Computed values

The reaction O-SiH(OH)2* + H2O → O-Si(OH)3* + H2 (co-reactant's ligand exchange; following O-H* + SiH(NMe2)3 → O-SiH(NMe2)2* + HNMe2 and then O-SiH(NMe2)2* + H2O → O-SiH(NMe2)(OH)* + HNMe2 and then O-SiH(NMe2)(OH)* + H2O → O-SiH(OH)2* + HNMe2; the grafted Si is bonded to one O of the surface) on (101) surface of α-cristobalite SiO$_2$ with 4.9 Q³ silanols per nm² (cell area 1.63 nm²) was studied in transition-state theory on HSE06-D3(BJ)//r2SCAN+rVV10 with a ωB97M-V cluster correction (remark: r2SCAN+rVV10 missed its lab check on barriers; a higher saddle may lie on the way), where its base-10 logarithm of the forward reaction rate constant (s⁻¹) from the adsorbed complex at 300 °C equals -3.8 and its base-10 logarithm of the forward reaction rate constant (s⁻¹) from the adsorbed complex at 400 °C equals -1.4.